* ordered Hf$_{0.5}$Zr$_{0.5}$O$_2$ in Pc, No. 7, nitrogen-tungsten pair (N$_\text{O}$–W$_\text{Hf}$), polar orthorhombic phase, Hf and Zr in alternate (001) planes, charge 0, spin 1/2, on the O site with 2 Hf and 1 Zr at a mean 2.11 Å, about C1 symmetry, nucleus: W with 1 N at 1.77 Å and 5 O at 1.99 to 2.30 Å, part of the defect and with the most spin: DD-PBE0 on HSE06 geometries spin density integrated over the atom's Voronoi cell 0.790 electrons